First-principles data

With r²SCAN with semicore states, we obtain for a Ga atom (bonded to 5 O at 1.86 to 1.98 Å) in amorphous InGaZnO4 (cooled at 270 K/ps) (defect-free, quenched sample 5) (remark: such values missed their lab check; a learned potential made the glass) a quadrupole coupling C_Q of ⁷¹Ga of -11.9 MHz. With r2SCAN, we obtain for a Ga atom (bonded to 4 O; 2.97 Å from the defect) at interstitial H (charge -1; as H on metal; nearest metals Ga at 1.6 Å, Ga at 2.8 Å, Ga at 2.9 Å, Ga at 3.0 Å and Ga at 3.2 Å) in glassy Ga$_2$O$_3$ (remark: such values missed their lab check; a learned potential made the glass; usually not the lowest form at this charge) a quadrupole coupling C_Q of ⁷¹Ga of 22.7 MHz and a field-gradient asymmetry η of 0.88.